Computed values

Q: What does a model fitted to full electron-phonon transport (PBEsol, on bands fitted to HSE06's, with spin-orbit coupling) give for B3 beryllium telluride (carriers: holes)?
A: The peak directionally averaged thermoelectric power factor for holes, predicted by a model fit to full matrix elements is 27 μW/(cm K²).

Task: estimate the r²SCAN result for Ag2PbBr4 (space group I4/mmm).
Answer: E_f -0.67 eV per atom

Task: estimate the r²SCAN result for Ga3Ba3SbSi2O14 (space group #150).
Answer: hydrostatic piezoelectric coefficient d_h 0.0 pC/N, maximum shear piezoelectric coefficient 10.0 pC/N and maximum thickness-shear mode (TSM) coupling k² 4.6 %

Task: estimate the r²SCAN+rVV10 with independent particles and HSE06's gap result for GeSbTe2Cl (space group R3m).
Answer: high-frequency dielectric constant ε_∞ in the independent-particle approximation 18.97, spread in the absorption edge across light polarizations 0.01 eV and linear absorption coefficient at a wavelength of 589 nm 39.13 per μm

Q: What does linear response in PBEsol give for Tc3Re (space group #187)?
A: The electron-phonon coupling constant λ is 0.82.

Q: What does Boltzmann equation in PBEsol give for NaIrS2 (space group R-3m) (temperature: 300)?
A: The isotropic average of κ_ph at T = 300 K from the Peierls-Boltzmann equation at the PBEsol level is 10.45 W/m·K, the lowest directional κ_L at 300 K from the PBEsol phonon Boltzmann transport equation is 1.76 W/m·K, the PBEsol-BTE phonon thermal conductivity anisotropy factor (maximum/minimum) at T = 300 K is 8.42, the mean relative phonon linewidth at 300 K (BTE, PBEsol) is 2.0 % and the fraction of lattice thermal conductivity due to wave-like tunneling at 300 K from the Boltzmann transport equation with PBEsol is 1 %.

Q: What does r²SCAN give for ordered Zr0.5Ti0.5O2 (space group #13)?
A: The ε_∞ is 5.66, the lowest optic-mode frequency ω_opt,min is 141 cm^-1, the highest Γ-point phonon frequency including LO–TO splitting is 829 cm^-1, the largest principal refractive index is 2.48 and the maximum principal-axis Born charge Z* for Zr is 5.97 e.

Task: estimate the r²SCAN result for Ga2CuAgO4 (space group #166).
Answer: V/N 11.4 Å³ per atom